Simulation summary

ordered Ta₀.₅Nb₀.₅S₄ (space group P422), Se dopant on a S site (Se_S), 6.25% Se | LDA | density of states within about 0.4 eV of the Fermi energy 0.243 states/eV per atom
Co4 Fe5 Pd1 (space group P4/mmm) | SevenNet-0 (machine-learned potential) (remark: doubtful: it relaxed to a cell whose proportions differ from the given one's by over 8%) | enthalpy of formation -0.05 eV atom⁻¹
bcc elemental iron, (001) surface, 7.1 Å film | LDA | WF 4.28 eV [lab value: work function = 4.68 eV (bcc, single crystal, (001) face)]
Al2 Ga1 In1 O6 (space group R3), neutral In-on-Ga antisite (In_Ga), 40-atom cell, from the pure elements | PBEsol | defect formation energy 1.13 eV
Ge2NCl (space group Pmn21) | rev-vdW-DF2 | enthalpy of formation -0.25 eV atom⁻¹
C3 Ge2 Si4 Sn1 (space group R3m), (112̄0) surface, 7.0 Å film | SevenNet-0 (machine-learned potential) | surface energy σ 0.67 J m⁻²
Al2 Ni1 Ta1 (space group I4̄m2) | PET-OMat-S (machine-learned potential) | stiffness matrix element C44 39.61 GPa
willemite-II Si3N4 (space group I-43d), C substituting for N, 1 in 16 | HSE06@PBE | calculated widest band gap in the vicinity of the Fermi level 2.400 eV | calculated energy separation between the highest filled and lowest empty states 2.259 eV | total magnetization of the cell 1 μB | maximum local spin moment 0.221 μB [lab value: undoped Si3N4 (amorphous): band gap = 5.0 eV (298 K)]
L12 PtNi₃ (space group Pm3̄m) | r2SCAN (remark: doubtful) | mean Fermi velocity ⟨vF⟩ 2.730 10⁵ m/s
monoclinic zirconium(IV) oxide, (010) surface, 10.5 Å film | RPBE (remark: doubtful: it includes the strain energy of another functional's geometry) | surface energy σ 2.08 J m⁻² [lab value: ZrO2 (monoclinic, P21/c): mean surface energy = 3.4 J/m² (surface enthalpy, anhydrous surface, averaged over facets, calorimetry on nanoparticles)]
Ag6 Nb1 O8 V1 (space group C2) | PBEsol | volumetric mass density 6.618 g cm⁻³ | mean nearest-neighbour (NN) spacing 1.935 angstrom | lattice parameter a 9.857 angstrom | b 5.020 angstrom | c lattice constant 10.34 angstrom | cell angle beta (conventional cell) 115.7 degrees
Co2AlBi (space group P21), (001) surface, 5.0 Å film | PBEsol | WF 3.92 eV
In6AlGaN8 (space group Cm) | PBEsol | electron band mass 0.11 mₑ
ordered GaTe₀.₅Se₀.₅ (space group P3m1) | PBEsol+D3(BJ) | volume per atom 25.6 Å3/atom
Pb3 Sn1 Te4 (space group R3m), Li dopant on a Sn site (Li_Sn), 1 in 4 | rev-vdW-DF2 (remark: doubtful: it includes the strain energy of another functional's geometry) | substitution energy E_sub -0.41 eV
Si1 V1 (space group Amm2), (010) surface, 10.5 Å film | PBE | calculated VBM–CBM gap 0.00 eV